compound & space group & functional & formation energy per atom [eV atom⁻¹] \\
\hline
Ta₂V₄O₉ & R3̄c & r2SCAN+U & -2.64 \\